With rev-vdW-DF2, we obtain for one rhodium atom incorporated on the cobalt sublattice of CoAl at 4.1 Å below the Al/Co-terminated (110) face a height of Rh above the clean surface's top atoms of -4.12 Å, a displacement of Rh from the lattice site of 0.02 Å, a distance from Rh to the nearest Al of 2.50 Å, a distance from Rh to the nearest Co of 2.84 Å, a Bader charge of Rh of -2.47 e and a largest displacement of a host atom of 0.07 Å.
Calculations on an O atom (bonded to 1 P at 1.54 Å and 1 Al at 1.79 Å with an angle of 119°; bonded to the added P; 0.7 Å into the amorphous Al2O3 from the interface) at P on In's site (charge +2; 0.4 Å into the InP from the interface) in a stack of Al$_2$O$_3$ on InP(001) with In termination with HSE06 ΔSCF (remark: atoms' shifts narrowly missed their lab check; one small model of the interface; includes a wider rearrangement of the stack; atoms move off their sites) yield a core-level O 1s binding-energy shift (relative to the same atom without the defect) of 2.44 eV.
Calculations on a ferroelectric o-phase (Pca21) Hf$_{0.5}$Zr$_{0.5}$O$_2$ (001) layer between two grounded Ta-terminated TaN (111) contacts (8 cation planes thick, ordered alloy, rock-salt TaN strained to fit the film, abrupt single-domain model, polarization counted from cubic fluorite, with 1 O removed for each outermost cation at its top interface, polarized toward the top interface, planes counted from the interface that the polarization points away from) with r²SCAN+rVV10 (remark: not checked against measurements; an electrode reconstructed) yield a mean cation Bader charge in cation plane 7 of 2.63 e and a mean cation Bader charge in cation plane 8 of 1.76 e.
Calculations on polar orthorhombic (Pca21) HfO2 with Y on 12.5% of the cation sites and compensating vacancies on 3.12% of the O sites, with the dopants filling adjacent cation planes in turn, normal to the polar phase's b axis (stress-free, Hf28Y4O62 cell) with r²SCAN (remark: not checked against measurements) yield a calculated band gap (counting any defect levels) of 4.3 eV.
With r²SCAN+rVV10, we obtain for a surface O atom (bonded to H and 2 Al; donating an H bond to O; 0.2 Å below the adsorbate-free surface's top heavy atom) beside reacted MeOH (split into CH3O (on Al) and H (on O)) on pristine surface of amorphous Al$_2$O$_3$ (adsorbed at an areal density of 0.90/nm²) (remark: one small patch, and a learned potential made the glass; other products may be lower) a bond length O-H of 1.01 Å, a shortest bond length O-Al of 1.80 Å, a longest bond length O-Al of 1.86 Å and a hydrogen-bond length from H to its acceptor (donated to O) of 1.58 Å.
Calculations on gaseous CF2Cl2 (name: dichlorodifluoromethane) with binary-encounter-Bethe (BEB) theory on G0W0 levels//ωB97X-D3(BJ) (remark: not checked against measurements) yield an electron-impact ionization rate coefficient (Maxwellian electrons, kT = 2 eV) of 8.4e-17 m³/s, an electron-impact ionization rate coefficient (Maxwellian electrons, kT = 3 eV) of 1e-15 m³/s, an electron-impact ionization rate coefficient (Maxwellian electrons, kT = 5 eV) of 8.6e-15 m³/s and an electron-impact ionization rate coefficient (Maxwellian electrons, kT = 10 eV) of 5.5e-14 m³/s.
With B2GP-PLYP-D3(BJ)//ωB97X-D3(BJ), we obtain for gaseous RuO4 (name: ruthenium tetroxide) (remark: not checked against measurements; the double hybrid and the other functionals disagree; this method's vertical and adiabatic electronic energies are in an impossible order, so at least one is poor) an anion vertical detachment energy of 2.03 eV.
With ωB97M-V/SMD//B3LYP-D4, we obtain for H$_3$PO$_4$-induced Ge–O bond scission in GeF$_3$-OSi(OH)$_3$ (a cluster representing germanium silicate) in water (plus 3 explicit H2O, etchant conc. 1 M, proceeding associatively) (remark: this method missed its lab check) a Gibbs energy barrier at 25 °C (largest rise from the reactants or any minimum reached first) of 54.5 kJ/mol and a log10 of the Eyring rate per bond in s⁻¹ (25 °C, 1 mol/L of etchant) of 3.3.
Calculations on diffusion of the pair of substitutional Sn and a vacancy on Si sites along the coincidence interface of tetragonal MoSi2(110) with Ti-terminated TiN(111) (4:9 surface unit cells, twist angle 0.1°, in-plane strain in TiN of 0.9% and 0.6%) with r²SCAN (remark: this method missed its lab check; an idealized interface; may be too low, as the bulk's cell is small) yield a migration barrier in the easiest direction minus the bulk's, plus the segregation energy of -0.02 eV.
Calculations on the reaction H2O(g) → O(surface) + H2(g) on Ge(111), with one Cl on each top Ge atom, after adsorbing 14.4 O per nm² (1.25 nm² cell) with HSE06//r²SCAN+rVV10 (remark: r2SCAN+rVV10 missed its lab check on metals; a rebuilt layer, which a real surface needn't reach) yield a mean reaction energy (from zero up to this coverage) of 0.37 eV.
With LAK on r²SCAN geometries, we obtain for an O atom (bonded to 1 In, 1 Ga and 1 Zn; 3.15 Å from the defect) at interstitial H (charge -1; as H on metal; nearest metals Ga at 1.6 Å, Zn at 2.7 Å, Ga at 3.1 Å, Ga at 3.2 Å and Zn at 3.3 Å) in amorphous In-Ga-Zn-O (In:Ga:Zn = 1:4:1) (remark: such values missed their lab check; a learned potential made the glass; usually not the lowest form at this charge) a quadrupole coupling C_Q of ¹⁷O of 4.36 MHz.
With r²SCAN, we obtain for an O atom (neighbours Zn at 1.90 Å (which has 3 O), Zn at 1.95 Å (4 O), Zn at 1.98 Å (4 O), Zn at 2.09 Å (4 O); 2.61 Å from the defect) at an O vacancy (charge +2; the missing O was bonded to 2 In and 2 Zn; nearest metals Zn at 2.1 Å, In at 2.2 Å, In at 2.6 Å, Zn at 2.8 Å and Zn at 3.1 Å) in amorphous In-Ga-Zn-O (In:Ga:Zn = 5:1:6) (remark: not checked against measurements; a learned potential made the glass; without the cell's charged background, about 0.2 eV higher per unit of positive charge; with the core hole its sign may differ) an initial-state O 1s binding-energy shift (relative to its element's mean in the defect-free film) of 0.83 eV and an initial-state O 1s binding-energy shift (relative to the same atom without the defect) of 0.80 eV.
Calculations on an O atom (bonded to 2 Ga and 1 Zn; 2.70 Å from the defect) at interstitial H (charge +1; as a hydroxyl; nearest metals Ga at 2.3 Å, Ga at 2.8 Å, Ga at 2.9 Å, Zn at 2.9 Å and Ga at 3.1 Å) in amorphous Ga-Zn-O with Ga:Zn = 5:1 with r²SCAN (remark: not checked against measurements; a learned potential made the glass; without the cell's charged background, about 0.2 eV higher per unit of positive charge; with the core hole its sign may differ) yield an initial-state O 1s binding-energy shift (relative to its element's mean in the defect-free film) of -0.20 eV and an initial-state O 1s binding-energy shift (relative to the same atom without the defect) of 0.10 eV.
Calculations on an O atom (bonded to 1 In and 2 Zn at 1.95 to 2.12 Å) in amorphous In-Zn-O with In:Zn = 1:3 (quenched sample no. 7, free of defects) with HSE06 on r²SCAN geometries (remark: such values missed their lab check; a learned potential made the glass; the sign means little, as η is near 1) yield a quadrupole coupling C_Q of ¹⁷O of 2.31 MHz.
Calculations on As_Ga near the interface of Al$_2$O$_3$-capped, cation-terminated In$_{0.5}$Ga$_{0.5}$As(001) (9.3 Å into the In0.5Ga0.5As from interface 2, the lower cation-terminated (001) face of In0.5Ga0.5As against Al2O3, at a site bonded to 4 As) with HSE (remark: one site in one model; this method missed its lab check) yield a transition level above valence band of In0.5Ga0.5As (+2/+1) of 0.14 eV, a transition level below conduction band of In0.5Ga0.5As (+2/+1) of 0.38 eV, a transition level above valence band of amorphous Al2O3 (+2/+1) of 2.01 eV, a transition level below conduction band of amorphous Al2O3 (+2/+1) of 3.42 eV, a transition level above valence band of In0.5Ga0.5As (+1/0) of 0.45 eV and a transition level below conduction band of In0.5Ga0.5As (+1/0) of 0.07 eV.
Calculations on Er at the B position in cubic boron nitride (space group F-43m, No. 216) (with the pure elements as reservoirs) with r²SCAN with HSE06 band edges (remark: not converged with the cell's size; the guest's 4f shell is frozen; not checked against measurements) yield a formation energy with Fermi level in mid gap of 9.37 eV and a most stable charge with Fermi level in mid gap of 0.00 e.
With r²SCAN+rVV10, we obtain for the ligand transfer F* + BBr3 → Br* + BFBr2, which hands Br to a top Hf atom (originally bonded to 6 F) on amorphous HfF4 (1.39 nm² cell) (remark: not checked against measurements; one site of one small amorphous model) an energy of the most strongly bound state found (relative to the separated reactants) of -0.99 eV and a reaction energy (from the most strongly bound state found to the separated products) of 0.52 eV.
Calculations on an In atom (bonded to 4 O; to 5 O without the defect; 2.78 Å from the defect) at interstitial H (charge -1; as a hydroxyl; nearest metals Ga at 2.4 Å, In at 2.5 Å, In at 2.8 Å, In at 3.0 Å and In at 3.6 Å) in amorphous In-Ga-Zn-O (In:Ga:Zn = 3:2:1) with HSE06 on r²SCAN geometries (remark: such values missed their lab check, which had only other elements; a learned potential made the glass; it may ionize in a larger cell; metals trap two of the electrons, and in HSE06 such forms are almost never as stable as charge +1) yield a quadrupole coupling C_Q of ¹¹⁵In of -340 MHz.
Calculations on an oxygen vacancy defect (VO) in rock-salt MgO (total magnetic moment 1 μB for q = +1 and 0 μB for q = 0) with HISS (remark: this method missed its lab check) yield a transition level above valence band (+1/0) of 4.51 eV and a transition level below conduction band (+1/0) of 3.30 eV.
With PBEsol on HSE06 geometries, we obtain for Cl on O's site next to Ta on Zr's site in monoclinic ZrO2 (space group P21/c) (charge 0, spin 1, on the O site with 3 Zr at a mean 2.09 Å, about C1 symmetry, nucleus: Ta with 6 O at 2.10 to 2.22 Å and 1 Cl at 2.36 Å, part of the defect and with the most spin) (remark: transition-metal guests' couplings missed their lab check; much of the isotropic part may be the PAW potential's error; the PAW potential made test molecules' isotropic parts too large; the orbital term is left out, and may be large; the isotropic part lacks core polarization) an isotropic ¹⁸¹Ta hyperfine coupling a of -202 MHz.
With RPBE on r²SCAN+rVV10 geometries, we obtain for a short-circuited NiAl(001)/Zn$_{0.67}$Mg$_{0.33}$O(0001)/NiAl(001) capacitor with a wurtzite film and Ni-terminated electrodes (thickness 8 cation layers, zigzag-chain ordering of the minority cation, NiAl in the CsCl structure strained to the film's in-plane lattice, single domain, abrupt interfaces) (remark: the same calculation in r2SCAN+rVV10 missed its lab check; a band edge is near the Fermi level in r2SCAN+rVV10, so carriers may spill into the film; includes any change in the interface's bonding) a change in the electron barrier on polarization switching (pointing away from the electrode minus toward it) of -0.42 eV.
Calculations on an In atom (bonded to 6 O; 3.85 Å from the defect) at an O vacancy with one H 4.6 Å away (charge +1; as H on metal; the missing O was bonded to 1 In and 3 Zn; the metals nearest to the vacant site are Zn at 1.9 Å, Zn at 2.3 Å, In at 2.6 Å, Zn at 2.9 Å and Ga at 3.2 Å) in amorphous InGaZnO$_4$ quenched at 270 K/ps with LAK on r²SCAN geometries (remark: such values missed their lab check, which had only other elements; a learned potential made the glass; includes a lasting rearrangement of the glass) yield a quadrupole coupling C_Q of ¹¹⁵In of 249 MHz.
With r²SCAN on HSE06 geometries, we obtain for substitutional nickel on the tin site (NiSn) in rutile SnO$_2$ (space group P4$_2$/mnm) (charge -1, spin 3/2, about D2h symmetry, nucleus: Sn with 6 O at 2.03 to 2.09 Å, 3.68 Å from the atom with the most spin, mean of 4 alike) (remark: the ground state is unsure; the isotropic part lacks core polarization) an isotropic ¹¹⁹Sn hyperfine coupling a of -7.79 MHz and an axial ¹¹⁹Sn hyperfine coupling b (A∥ = a + 2b) of -1.64 MHz.
Calculations on the reaction Hf* + 4 F* + 3 NH3(g) → Hf vacancy + HfF(NH2)3(g) + 3 HF(g) at a top Hf atom (originally bonded to 6 F; already out on the surface, 6.3 Å from its lattice site) on fluorinated monoclinic HfO2(-111), with 18.3 F per nm² (in a rebuilt form of the surface, 1.31 nm² cell) with RPBE//r²SCAN+rVV10 (remark: r2SCAN+rVV10 missed its lab check on which materials etch; the surface has many rebuilt forms, and lower ones may exist; the surface is metastable, as it has a lower form) yield an overall reaction energy per atom removed of 4.57 eV.